Simulation summary

At the r2SCAN+rVV10 level, C9H7Mo2N7O6 [P-1] shows a ⟨q_Bader⟩(Mo) of 2.76 e, a ⟨q_Bader⟩(C) of 0.39 e, a ⟨q_Bader⟩(O) of -0.94 e, a ⟨q_Bader⟩(N) of -0.67 e and a ⟨q_Bader⟩(H) of 0.19 e. At the r2SCAN level, TiMnCo2Pt2Al2 [P-4m2] shows a C11 of 325 GPa, a C12 of 78.1 GPa, a C13 of 142 GPa, a C33 of 257 GPa, a C44 of 122 GPa and a C66 of 56.3 GPa. At the r2SCAN+rVV10 level, C16H14N2O6S2 [P21/c] shows a V/N of 10.0 Å³/atom. At the r2SCAN level, LaPd2Au [P4/mmm] shows an unscreened Drude ħω_p of 3.87 eV, a lowest bulk plasmon energy of 9.24 eV, a solar absorptance of an opaque sample of 47 %, a daylight transmittance of a 10 nm film of 32 %, a width of the energy range where the principal components of Re ε differ in sign of 0.00 eV and an average interband contribution to Im(ε) in the 800–2500 nm range of 28. At the r2SCAN level, Pd6Pt2Cu [C2/m] shows a width of the energy range where the principal components of Re ε differ in sign of 0.00 eV and an average interband contribution to Im(ε) in the 800–2500 nm range of 52. At the r2SCAN+rVV10 level, Pb2(HF2)(PF6)F2 [P-1] shows a C44 of 19.6 GPa, a C55 of 23.9 GPa, a C66 of 10.3 GPa, a C14 of -3.0 GPa, a C15 of 0.0 GPa and a C16 of 6.1 GPa. According to r2SCAN + spin-orbit coupling, Co3CdN [Pm-3m] has a spin part of the magnetisation of 0.79 T. At the r2SCAN level, Ni2IrZn [Cmmm] shows a reflectivity at 450 nm of 57 %, a reflectivity at 550 nm of 63 %, a reflectivity at 633 nm of 68 % and a reflectivity at 650 nm of 68 %. According to r2SCAN, BaAg6Sn4 [P-6m2] has a width of the energy range where the principal components of Re ε differ in sign of 0.00 eV and an average interband contribution to Im(ε) in the 800–2500 nm range of 52. At the r2SCAN level, La5RuGa2 [Pbam] shows a La 5d partial density of states at the Fermi level per eV per La atom of 0.84, a La 4f partial density of states at the Fermi level per eV per La atom of 0.083, a Ru 4d partial density of states at the Fermi level per eV per Ru atom of 0.27, a Ga 4s partial density of states at the Fermi level per eV per Ga atom of 0.011 and a Ga 4p partial density of states at the Fermi level per eV per Ga atom of 0.65. At the r2SCAN level, SrCa2Au6 [Immm] (remark: elastically unstable) shows a C44 of 23.9 GPa, a C55 of -4.7 GPa and a C66 of 23.2 GPa. At the r2SCAN+rVV10 level, C13H16F3NO [P-1] shows a B0 of 10 GPa.